Computed values

## RhSi4As4 in P1
r2SCAN results
occupied As 4p band center relative to the Fermi level: -4.95 eV

## hexagonal Zr$_{4}$AlC$_{2}$P in P$\bar{6}$m2
r2SCAN results
occupied P 3p band center relative to the Fermi level: -2.87 eV

## rhombohedral Bi$_{3}$MnSe$_{6}$ in R3
r²SCAN+rVV10 results
occupied Se 4p band center relative to the Fermi level: -2.51 eV

## orthorhombic Ba$_{2}$CuHfSe$_{5}$ in Cmc2$_{1}$
r²SCAN+rVV10 results
occupied Se 4p band center relative to the Fermi level: -2.30 eV

## Ag5Bi2Br12 in P-1
r²SCAN+rVV10 results
occupied Br 4p band center relative to the Fermi level: -2.66 eV

## AgCuZnGeTe4 in I-4
r²SCAN+rVV10 results
occupied Te 5p band center relative to the Fermi level: -3.22 eV

## B1 PuTe
r²SCAN+rVV10 results
occupied Te 5p band center relative to the Fermi level: -3.77 eV

## trigonal In$_{2}$CrTe$_{4}$ in P$\bar{3}$m1
r²SCAN+rVV10 results
occupied Te 5s band center relative to the Fermi level: -12.03 eV
tellurium 5p occupation number per atom: 4.4
occupied Te 5p band center relative to the Fermi level: -3.51 eV

## orthorhombic La$_{4}$AsP$_{2}$ in Cmcm
r²SCAN+rVV10 results
occupied As 4p band center relative to the Fermi level: -2.56 eV
phosphorus 3p occupation number per atom: 3.7
occupied P 3p band center relative to the Fermi level: -2.64 eV

## YbPdSb in F-43m
r2SCAN results
occupied Sb 5s band center relative to the Fermi level: -9.28 eV
antimony 5p occupation number per atom: 3.5
occupied Sb 5p band center relative to the Fermi level: -2.43 eV

## orthorhombic KFeZrS$_{3}$ in Cmcm
r2SCAN results
occupied S 3p band center relative to the Fermi level: -4.08 eV

## monoclinic Y$_{4}$Bi$_{2}$AsS in P2/m
r²SCAN+rVV10 results
occupied As 4s band center relative to the Fermi level: -11.29 eV
arsenic 4p occupation number per atom: 4.0
occupied As 4p band center relative to the Fermi level: -3.28 eV
sulfur 3p occupation number per atom: 4.7
occupied S 3p band center relative to the Fermi level: -5.13 eV

## monoclinic Ca$_{2}$InBi$_{6}$ in C2/m
r²SCAN+rVV10 results
occupied Bi 6p band center relative to the Fermi level: -2.32 eV

## orthorhombic Zr$_{6}$GaC$_{4}$ in Cmcm
r2SCAN results
occupied C 2p band center relative to the Fermi level: -2.84 eV

## triclinic Ag$_{2}$BiS$_{3}$ in P$\bar{1}$
r2SCAN results
occupied S 3p band center relative to the Fermi level: -3.04 eV

## tetragonal YZrAs$_{2}$ in P4/mmm
r2SCAN results
occupied As 4p band center relative to the Fermi level: -3.48 eV

## monoclinic Y$_{6}$GeAs$_{2}$S$_{3}$ in C2/m
r2SCAN results
occupied As 4s band center relative to the Fermi level: -11.33 eV
arsenic 4p occupation number per atom: 3.9
occupied As 4p band center relative to the Fermi level: -3.19 eV
sulfur 3p occupation number per atom: 4.7
occupied S 3p band center relative to the Fermi level: -5.12 eV

## Ca3Cu2Sn2P4 in P-3m1
r²SCAN+rVV10 results
occupied P 3p band center relative to the Fermi level: -3.64 eV

## rhombohedral Y$_{8}$GeAs$_{4}$S$_{3}$ in R$\bar{3}$m
r2SCAN results
occupied As 4s band center relative to the Fermi level: -11.19 eV
arsenic 4p occupation number per atom: 4.0
occupied As 4p band center relative to the Fermi level: -3.08 eV
sulfur 3p occupation number per atom: 4.7
occupied S 3p band center relative to the Fermi level: -5.02 eV

## Sn2SeS in R-3m
r²SCAN+rVV10 results
occupied S 3p band center relative to the Fermi level: -3.97 eV

## PuMo2Si2C in P4/mmm
r2SCAN results
occupied Si 3p band center relative to the Fermi level: -3.65 eV
carbon 2p occupation number per atom: 3.0
occupied C 2p band center relative to the Fermi level: -4.42 eV

## rhombohedral Y$_{8}$PTe$_{4}$Se$_{3}$ in R$\bar{3}$m
r²SCAN+rVV10 results
occupied Te 5p band center relative to the Fermi level: -4.20 eV
selenium 4p occupation number per atom: 4.6
occupied Se 4p band center relative to the Fermi level: -5.30 eV

## rhombohedral Pu$_{2}$BrCl$_{4}$ in R$\bar{3}$m
r²SCAN+U results
occupied Cl 3p band center relative to the Fermi level: -5.25 eV

## monoclinic Hf$_{4}$CTe$_{5}$ in C2/m
r2SCAN results
occupied Te 5p band center relative to the Fermi level: -2.79 eV